Computed values

Q: What does r2SCAN ΔSCF give for a Hg atom occupying a Cd lattice site (Hg(Cd)) in CdTe (charge 0, atom: Cd with 4 Te at 2.84 Å, 4.6 Å from the defect) (remark: such values missed their lab check, which had only other elements)?
A: The Cd 3d core-level shift relative to the perfect crystal is -0.01 eV, the initial-state contribution to the Cd 3d core-level shift relative to the perfect crystal is 0.00 eV and the final-state relaxation contribution to the Cd 3d BE shift from the perfect-lattice value is -0.01 eV.